InNi$_{4}$Sb (space group P$\bar{6}$m2, No. 187), (11$\bar{2}$0) surface, 6.3 Å film / vdW-DF-cx (remark: doubtful: it includes the strain energy of another functional's geometry) / surface energy per unit area 1.4 J/m²
PtNa$_{2}$ (space group P6$_{3}$/mmc, No. 194), (10$\bar{1}$0) surface, 4.2 Å film / DFT-PBE (remark: doubtful: it includes the strain energy of another functional's geometry) / surface energy per unit area 0.3 J/m²
NiCo$_{2}$Si$_{6}$ (space group I4/mmm, No. 139), (100) surface, 5.7 Å film / DFT-PBE / surface energy per unit area 1.6 J/m²
NiCoHfSi$_{2}$ (space group I$\bar{4}$m2, No. 119), (100) surface, 7.4 Å film / DFT-PBE / surface energy per unit area 2.5 J/m²
NbTa$_{2}$C$_{3}$ (space group Immm, No. 71), (001) surface, 4.7 Å film / DFT-PBE (remark: doubtful: it includes the strain energy of another functional's geometry) / surface energy per unit area 3.6 J/m²
Heusler SnTiRu$_{2}$, (110) surface, 8.8 Å film / PET-OMAD-S (machine-learned potential) / surface energy per unit area 2.2 J/m²
marcasite ruthenium diphosphide, (100) surface, 5.1 Å film / DFT-PBEsol / surface energy per unit area 2.7 J/m²
W$_{3}$Nb$_{2}$ (space group Fmmm, No. 69), (010) surface, 9.1 Å film / DFT-PBE / surface energy per unit area 2.8 J/m²
In$_{2}$SeS (space group Pmn2$_{1}$, No. 31), (100) surface, 8.2 Å film / DFT-r2SCAN (remark: doubtful: it includes the strain energy of another functional's geometry) / surface energy per unit area 0.5 J/m²
WHfO$_{4}$ (space group Cmmm, No. 65), (100) surface, 6.8 Å film / DFT-r2SCAN (remark: doubtful: it includes the strain energy of another functional's geometry) / surface energy per unit area 0.8 J/m²
NaTaN2 (space group R-3m), (11-20) surface, 6.2 Å film / DFT-r2SCAN / surface energy per unit area 1.5 J/m²
MoHfAs$_{4}$ (space group Cm, No. 8), (010) surface, 10.1 Å film / DFT-PBE (remark: doubtful: it includes the strain energy of another functional's geometry) / surface energy per unit area 1.4 J/m²
CsSbF6 (space group R-3), (11-20) surface, 7.6 Å film / r2SCAN+D3(BJ) (remark: doubtful: it includes the strain energy of another functional's geometry) / surface energy per unit area 0.2 J/m²
VHfO$_{4}$ (space group I4$_{1}$md, No. 109), (110) surface, 7.1 Å film / MACE-MPA-0 (machine-learned potential) / surface energy per unit area 0.8 J/m²
AlCuH$_{4}$ (space group Cmmm, No. 65), (100) surface, 11.8 Å film / MACE-MPA-0 (machine-learned potential) / surface energy per unit area 0.7 J/m²
B2 CoTi (space group Pm$\bar{3}$m, No. 221), (110) surface, 4.2 Å film / DFT-PBE / surface energy per unit area 1.8 J/m²
Zn$_{2}$CdMgO$_{4}$ (space group Cm, No. 8), (010) surface, 5.0 Å film / DFT-PBEsol / surface energy per unit area 1.0 J/m²
D019 InTi$_{3}$, (0001) surface, 7.1 Å film / DFT-r2SCAN (remark: doubtful: it includes the strain energy of another functional's geometry) / surface energy per unit area 1.9 J/m²
thallium lead iodide (space group Cmcm, No. 63), (110) surface, 13.1 Å film / MACE-MPA-0 (machine-learned potential) / surface energy per unit area 0.1 J/m²
B2 iron rhodium, (110) surface, 10.5 Å film / RPBE (remark: doubtful: it includes the strain energy of another functional's geometry) / surface energy per unit area 1.8 J/m²
B1 potassium chloride, (110) surface, 13.3 Å film / WC (remark: doubtful: it includes the strain energy of another functional's geometry) / surface energy per unit area 0.3 J/m²; vs experimental value: KCl (Fm-3m): mean surface energy 0.11 J/m² (298 K)
TaTiS$_{2}$ (space group Imm2, No. 44), (100) surface, 8.2 Å film / DFT-PBE / surface energy per unit area 1.5 J/m²
TiNbN$_{2}$ (space group P3m1, No. 156), (11$\bar{2}$0) surface, 9.6 Å film / DFT-r2SCAN (remark: doubtful: it includes the strain energy of another functional's geometry) / surface energy per unit area 1.3 J/m²
fluorite-type CuAl$_{2}$, (110) surface, 12.3 Å film / DFT-PBEsol (remark: doubtful: it includes the strain energy of another functional's geometry) / surface energy per unit area 1.4 J/m²